ScAsS (space group P3m1) by DFT (PBEsol) → formation energy per atom -1.34 eV/atom
ScS2 (space group R3m) by rev-vdW-DF2 → formation energy per atom -1.33 eV/atom
Na4CoGa3O8 (space group R-3m) by r2SCAN+rVV10 → formation energy per atom -1.98 eV/atom
Pd4Au6Po4Te7 (space group P-3m1) by r2SCAN+rVV10 → formation energy per atom -0.08 eV/atom
BiZnSrH (space group P3m1) by HSE06 hybrid DFT → formation energy per atom -0.59 eV/atom
Sn2CaS4 (space group Cmmm) by r2SCAN+rVV10 → formation energy per atom -0.89 eV/atom
PbZnF6 (space group R-3) by r2SCAN meta-GGA → formation energy per atom -2.29 eV/atom
ZnCd3Ge2Te4Se2 (space group R3m) by r2SCAN+rVV10 → formation energy per atom -0.40 eV/atom